α-cristobalite SiO$_2$(101) with a single-silanol density of 4.9 nm⁻², band of the bend of OH bonded to Si (mixed with the symmetric Si-O stretch of OH bonded to Si; the 6th highest in wavenumber of 6 such; one mode per cell) at the reacting site before the step Si-O-H* + HfCl4 → Si-O-HfCl3* + HCl (earlier: SiCl4 binds at O-H and loses Cl as HCl, then H2O replaces the grafted group's Cl with OH, releasing HCl (three times)), supercell cross-section 1.6 nm² by r2SCAN+rVV10 => share of the named motion in the band 48 %
hydroxylated α-Al2O3(0001), with 15.3 bridging OH per nm², band of the bend of CH bonded to two C and Ru (mixed with the C-C stretch of CH2 bonded to two C; the 7th highest in wavenumber of 7 such; 3 modes per cell) at the reacting site after the step Ru(chd)(CO)3 → Ru(chd)(CO)2* + CO (chd = 1,3-cyclohexadiene), 1.4 nm² cell by r2SCAN+rVV10 (remark: the product may have lower forms) => share of the named motion in the band 44 %
bare Mo(110), band of the skeletal bend at CH bonded to two C and O (mixed with the rock of CH3 bonded to C; one mode per cell) at the reacting site after the step AlMe2(OiPr) → AlMe(OiPr)* + Me*, 1.1 nm² cell by r2SCAN+rVV10 (remark: the product may have lower forms) => share of the named motion in the band 41 %
Ru(0001) surface with a (2×2) overlayer of O in hcp hollows at 0.25 ML coverage, band of the bend of CH bonded to two C and Ru (mixed with the C-C stretch of CH bonded to two C and Ru; the 3rd highest in wavenumber of 5 such; 6 modes per cell) at the reacting site after the step RuCp2 → C10H9Ru* + H* (RuCp2 dissociates at a C-H bond of a ring), supercell cross-section 1.0 nm² by r2SCAN+rVV10 (remark: the product may have lower forms) => share of the named motion in the band 63 %
hydroxylated m-HfO$_2$($\bar{1}$11) with 2.3 terminal and 2.3 bridging OH groups per nm², band of the bend of OH bonded to two Hf (mixed with the antisymmetric Mo-O stretch of O bonded to Hf and Mo; the 3rd highest in wavenumber of 4 such; one mode per cell) at the reacting site before the step O-H* + O-MoO2Cl* → (O)2MoO2* + HCl (earlier: MoO2Cl2 binds at O-H and loses Cl as HCl), supercell cross-section 1.3 nm² by r2SCAN+rVV10 (remark: other bonds also changed, which the equation doesn't show) => share of the named motion in the band 64 %
a-InGaZnO$_4$ (6.9 OH/nm²), band of the bend of OH bonded to Ga and Si (the higher in wavenumber of 2 such; one mode per cell) at the reacting site after the step O-SiH2(NHtBu)* + H2O → O-SiH2(OH)* + tBuNH2 (earlier: SiH2(NHtBu)2 binds at O-H and loses NHtBu as tBuNH2), supercell cross-section 1.2 nm² by r2SCAN+rVV10 (remark: one small patch, and a learned potential made the glass; the product may have lower forms) => share of the named motion in the band 71 %
H-terminated Si(100)-(2×1) (one H per dimer atom), band of the rock of CH3 bonded to O (mixed with the O-C stretch of CH3 bonded to O; 2 modes per cell) at the reacting site after the step Si-H* + Hf(MeCp)2Me(OMe) → Si-Hf(MeCp)2(OMe)* + CH4, supercell cross-section 1.2 nm² by r2SCAN+rVV10 (remark: the product may have lower forms) => share of the named motion in the band 72 %
H-passivated Ge(111) surface with one H bonded to each top-layer Ge, band of the rock of CH3 bonded to N (mixed with the antisymmetric deformation of CH3 bonded to N; the highest in wavenumber of 3 such; 3 modes per cell) at the reacting site after the step Ge-H* + Hf(NMe2)4 → Ge-Hf(NMe2)3* + HNMe2, supercell cross-section 1.2 nm² by r2SCAN+rVV10 (remark: the product may have lower forms) => share of the named motion in the band 58 %